Calculated properties

| Compound | Symmetry | Functional | Calculated bandgap energy [eV] |
|---|---|---|---|
| CsRbAu4P2 | I-4m2 | r²SCAN+rVV10 | 1.11 |
| Cd3MgS4 | P-43m, No. 215 | GW (G0W0 from r²SCAN) | 3.11 |
| Mg3Mn3(AsO4)4 | P21/c | DFT-HSE06 | 3.64 |
| VMnLiF6 | P321, No. 150 | DFT-HSE06 | 3.70 |
| PuCa3Na2S6 | C2/m, No. 12 | DFT-r2SCAN | 0.62 |
| Ba2HfO4 | I4/mmm | DFT-HSE06 | 4.85 |
| LaGaF6 | Fm-3m | DFT-HSE06 | 8.95 |
| strontium vanadate fluorapatite (Sr5V3O12F) | - | DFT-HSE06 | 5.66 |